Simulation summary

* Ir<sub>3</sub>Sn<sub>7</sub> in Im-3m: LDA shear modulus of elasticity 74 GPa, E 189 GPa
* KTeO<sub>3</sub>F in P2<sub>1</sub>/c: r2SCAN+rVV10 shear modulus of elasticity 9 GPa, E 26 GPa
* Hf<sub>3</sub>Ni<sub>3</sub>Sb<sub>4</sub> in I-43d: r2SCAN shear modulus of elasticity 71 GPa, E 181 GPa
* Sc<sub>3</sub>As<sub>2</sub>S in Immm: r2SCAN+rVV10 shear modulus of elasticity 68 GPa, E 166 GPa
* Hf19Os25Ga11 in I4: r2SCAN shear modulus of elasticity 129 GPa, E 326 GPa
* ZrCrSi in P4/nmm: r2SCAN shear modulus of elasticity 87 GPa, E 214 GPa
* YSc<sub>5</sub>N<sub>6</sub> in C2/m: r2SCAN shear modulus of elasticity 156 GPa, E 373 GPa
* RaSi<sub>5</sub>PN<sub>9</sub> in Pmn2<sub>1</sub>: r2SCAN shear modulus of elasticity 116 GPa, E 292 GPa